Simulation summary

Compound	Space group	lab value	Functional	Crystal density [g cm⁻³]	Formation energy with respect to competing phases [meV/atom]	Cohesive energy (E_coh) [eV per atom]
Sr3O2(CN2)	P-3m1	-	DFT-r2SCAN	4.12	26	5.49
TlYSe2	R-3m	TlYSe2 (monoclinic): density 6.34 g/cm³ (X-ray)	DFT-r2SCAN	6.43	-48	4.43